{"compound": "BiS3Sb", "system": "2D sheet, +0.8% biaxial strain in its plane", "method": "BLYP", "EA [eV]": 4.8}
{"compound": "SeTeZr", "system": "2D sheet, +1% biaxial strain in its plane", "method": "MS2", "EA [eV]": 4.9}
{"compound": "BrNZr", "system": "2D sheet, -1% biaxial strain in its plane", "method": "r²SCAN+rVV10", "EA [eV]": 4.2}
{"compound": "Br6Mg2Sn", "system": "2D sheet, -1.6% biaxial strain in its plane", "method": "DFT (PBE)", "EA [eV]": 3.4}